First-principles data

Crystal, Symmetry, Method, Remark, Result
HfV4Mo, "F-43m, no. 216", r2SCAN, -, real part of the dielectric function at 633 nm 2.6; imaginary permittivity ε″ at 633 nm 44
MnPdAs2, "Pmn21, no. 31", r2SCAN, -, principal component of the electric field gradient at the manganese site -1.79 ×10²¹ V/m²; asymmetry parameter η of the Mn EFG tensor 0.97; magnitude of CQ(Mn) 14.3 MHz; highest-frequency Mn NQR line 3.80 MHz
Sr3InO, "P63/mmc, no. 194", r2SCAN+rVV10, -, electronic DOS at the Fermi energy 0.41 per eV per atom
MgCoGa3, "Pnma, no. 62", r2SCAN, -, reflectivity (450 nm) 57 %; reflectivity (550 nm) 57 %; reflectivity (633 nm) 54 %; reflectivity (650 nm) 55 %
CaAcOsO6, "P312, no. 149", r2SCAN, -, average Bader charge of Ca 1.58 e; average Bader charge of Ac 2.39 e; average Bader charge of Os 2.79 e; average Bader charge of O -1.13 e
MoCoNi2, "Cmcm, no. 63", r2SCAN, -, maximum spin moment within an atomic sphere 1.42 Bohr magnetons
Ta3C2P, P63/mmc, r2SCAN, -, CIELAB lightness L* 85; redness (a*) 0.00; CIELAB b* 6; C* value in CIELAB color space 7
CeAuBr6, C2/m, r2SCAN+rVV10, -, maximum spin moment within an atomic sphere 0.30 Bohr magnetons
SrMg11Ni, "C2/m, no. 12", r2SCAN, -, minimum Mg–Ni interatomic distance 2.77 Å; first-neighbor distance r(Mg–Mg) 2.85 Å; minimum Sr–Mg interatomic distance 3.59 Å
Hf4GeC2S, "P-6m2, no. 187", r2SCAN, -, density of states at the Fermi energy including spin-orbit interaction 0.34 per eV per atom
C10H14B2Cl4N2O4Pt, "P-1, no. 2", r2SCAN+rVV10, -, m*_DOS (electrons) 4.4 m_e; NC (300 K) 2.3e+20 cm^-3; energy separation to the next conduction band 0.10 eV; hole effective mass 11 m_e; hole DOS effective mass 13 m_e; effective valence band density of states (300 K) 1.2e+21 cm^-3
ordered CsSr0.25Ca0.75Br3, "Im-3m, no. 229", r2SCAN+rVV10, -, Bader volume averaged over Cs sites 42.7 Å^3; Bader volume averaged over Sr sites 18.0 Å^3; Bader volume averaged over Ca sites 13.2 Å^3; Bader volume averaged over Br sites 43.1 Å^3
Y8Ag2Zn, "C2/m, no. 12", r2SCAN, "metallic, and in good metals electrons carry most of the heat", bulk-to-shear modulus ratio 2.08; longitudinal sound velocity vL 3.97 km/s; transverse sound velocity 2.15 km/s; vm 2.40 km/s; Debye temperature θD 236 K; lower limit of lattice thermal conductivity 0.50 W/m-K
Ca2Rh3CuSb4, P-4m2, r2SCAN, -, average Bader charge of Ca 1.45 e; average Bader charge of Rh -0.88 e; average Bader charge of Cu -0.08 e; average Bader charge of Sb -0.04 e
Ag2CuF4, "Cmmm, no. 65", HSE06, -, theoretical electronic band gap 1.56 eV
Sc4Ru2PdZn, "R-3m, no. 166", r2SCAN, -, reflectivity (450 nm) 42 %; reflectivity (550 nm) 46 %; reflectivity (633 nm) 51 %; reflectivity (650 nm) 52 %